spinel Mg$_{2}$VO$_{4}$, calcium incorporated on the magnesium sublattice (Ca$_\text{Mg}$), 1 of 8 replaced
functional: HSE06
average DOS within approximately ±0.4 eV of the Fermi level: 0.000 states/eV per atom
net spin magnetic moment per cell: 4 μ_B
maximum spin magnetic moment on a single atom: 0.808 μ_B

hexagonal Sc$_{3}$Cu$_{2}$Zn$_{3}$ [P$\bar{6}$2m], aluminum incorporated on the zinc sublattice (Al$_\text{Zn}$), 1 of 9 replaced
functional: HSE06
ΔE$_{sub}$: -0.37 eV

(010)-oriented monoclinic ScBi$_{2}$AlO$_{6}$ surface [P2$_{1}$/c], 8.4 Å thick layer
functional: HSE06
IP: 6.03 eV

tetragonal Ca$_{2}$Ga$_{7}$Ge [P$\bar{4}$m2], neutral missing gallium atom (V$_\text{Ga}$) (site 1 of 5), 30-atom host supercell
functional: PBEsol
average DOS within approximately ±0.4 eV of the Fermi level: 0.301 states/eV per atom

monoclinic MnPdO$_{4}$ [C2/m], neutral missing oxygen atom (V$_\text{O}$) (next to 2 Mn and 1 Pd), 36-atom host supercell
functional: HSE06
remark: not the ground state
calculated largest energy gap near the Fermi level: 1.190 eV
calculated E$_{LUMO}$ − E$_{HOMO}$: 1.190 eV
net spin magnetic moment per cell: 18 μ_B
maximum spin magnetic moment on a single atom: 2.975 μ_B

Ni4Au2Ag3 [C2/m]
functional: MACE-MPA-0 (machine-learned potential)
E$_{f}$: 0.19 eV per atom

tetragonal GeS$_{2}$ [P4$_{2}$/nmc], rhodium incorporated on the germanium sublattice (Rh$_\text{Ge}$), 1 of 8 replaced
functional: LDA
remark: doubtful
net spin magnetic moment per cell: 0.065 μ_B
maximum spin magnetic moment on a single atom: 0.014 μ_B

Cd2HgSe2Te [Imm2], (100) surface, 11.0 Å film
functional: mBEEF
IP: 5.56 eV

CrNi7 [P4/mmm]
functional: PBEsol
average DOS within approximately ±0.4 eV of the Fermi level: 1.605 states/eV per atom
spin polarization near the Fermi level: -22.60 %
maximum spin magnetic moment on a single atom: 0.751 μ_B

rhombohedral BaBiO3 [R-3], Ag substituting for Bi (site 2 of 2), 1 in 6
functional: r2SCAN
lattice parameter a: 6.103 Å
c-axis length: 14.96 Å
average distance from the impurity site to the 6 nearest atoms: 2.273 Å
relative change in volume per atom: -2.938 %

tetragonal YTi$_{2}$Pd$_{9}$ [P4/mmm], copper incorporated on the palladium sublattice (Cu$_\text{Pd}$) (site 4 of 4), 1 of 18 replaced
functional: vdW-DF2
average DOS within approximately ±0.4 eV of the Fermi level: 0.479 states/eV per atom

monoclinic TaWS$_{3}$Se [Pm], two-dimensional structure, number of layers: 3
functional: HSE06+D3(BJ)
average DOS within approximately ±0.2 eV of the Fermi level: 0.273 states/eV per atom

ScTeI, phosphorus incorporated on the tellurium sublattice (P$_\text{Te}$) in a sheet, 1 of 12 replaced
functional: LDA
remark: doubtful
WF: 5.78 eV

Ba3Au [R-3m], (11-20) surface, 13.8 Å film
functional: HSE06
calculated energy band gap: 0.00 eV

CuBSSe [Cc], (010) surface, 7.2 Å film
functional: r2SCAN
calculated energy band gap: 1.34 eV

(10$\bar{1}$0)-oriented hexagonal CaAg$_{2}$In surface [P6$_{3}$/mmc], 4.1 Å thick layer
functional: r2SCAN
average distance from each atom to its closest neighbor: 2.862 Å
film thickness measured between the outermost atomic centers: 2.649 Å
minimum interatomic distance: 2.806 Å

Ti2Pt2InBi [I-42d], (110) surface, 4.4 Å film
functional: HSE06
IP: 4.23 eV

(100)-oriented alpha-Sr$_{2}$VO$_{4}$ surface [I4/mmm], 5.7 Å thick layer
functional: r2SCAN
average distance from each atom to its closest neighbor: 2.099 Å
film thickness measured between the outermost atomic centers: 4.002 Å
minimum interatomic distance: 1.848 Å

Ca3InN3 [Cmcm], (001) surface, 5.0 Å film
functional: HISS
calculated energy band gap: 1.68 eV

trigonal BaRhO$_{6}$I [P312]
functional: PBEsol
atomic volume: 15.1 A^3/atom

tetragonal TiCu$_{4}$ [I4/m]
functional: HSE06
average DOS within approximately ±0.4 eV of the Fermi level: 0.395 states/eV per atom

Pd8Ge [I4/mmm], neutral Pd vacancy (next to 1 Ge and 11 Pd), 27-atom cell
functional: r2SCAN
average DOS within approximately ±0.4 eV of the Fermi level: 1.000 states/eV per atom

tetragonal ZnGa$_{2}$Se$_{4}$ [P$\bar{4}$2m], germanium incorporated on the gallium sublattice (Ge$_\text{Ga}$), 1 of 8 replaced
functional: r2SCAN
net spin magnetic moment per cell: 0.926 μ_B
maximum spin magnetic moment on a single atom: 0.146 μ_B

cubic CrMnIrSi [F$\bar{4}$3m]
functional: r2SCAN
average DOS within approximately ±0.4 eV of the Fermi level: 0.396 states/eV per atom
spin polarization near the Fermi level: 38.33 %
maximum spin magnetic moment on a single atom: 3.960 μ_B

Sr3Ca4 [I4/mmm], neutral Ca vacancy (next to 8 Ca and 6 Sr), 35-atom cell, Ca-rich
functional: r2SCAN+rVV10
formation energy E$_{f}$: 0.86 eV

tetragonal TaVPt$_{6}$ [P4/mmm]
functional: N12
average DOS within approximately ±0.4 eV of the Fermi level: 0.796 states/eV per atom
spin polarization near the Fermi level: 64.26 %
maximum spin magnetic moment on a single atom: 1.784 μ_B

triclinic Co$_{4}$Pd$_{5}$PtNi$_{2}$ [P1]
functional: EAM (force field)
Voigt–Reuss–Hill shear modulus: 59.65 GPa
Young's modulus E in the Hill approximation: 161.8 GPa
Γ-point frequency of the computational cell's topmost phonon branch: 261.1 cm⁻¹
energy of mixing ΔE$_{mix}$ (reference states: Co$_{2}$Pd$_{3}$Ni and Co$_{2}$Pt$_{3}$Ni, both in space group Cm): 17.83 meV atom⁻¹
VRH Poisson's ratio: 0.356
longitudinal wave speed c$_{L}$ in a polycrystal: 4.832 km/s

monoclinic NiC$_{2}$N$_{2}$S$_{2}$ [C2/m], neutral missing nitrogen atom (V$_\text{N}$), 42 atoms per supercell, pure elements as reference
functional: r2SCAN+rVV10
formation energy E$_{f}$: 2.61 eV

triclinic Co$_{4}$Se$_{4}$Br$_{3}$Cl [P1]
functional: r2SCAN+rVV10
remark: doubtful
directionally averaged hole effective mass (harmonic mean): 2.243 m_e

CdZn2O3 [I-4m2], (100) surface, 6.6 Å film
functional: HISS
IP: 6.93 eV

Hf$_{3}$TiS$_{5}$Se$_{3}$, two-dimensional structure
functional: HISS
calculated largest energy gap near the Fermi level: 1.423 eV
calculated E$_{LUMO}$ − E$_{HOMO}$: 1.423 eV

orthorhombic Ir$_{3}$Rh$_{3}$TiAl [Fmmm]
functional: HSE06
calculated energy band gap: 0.00 eV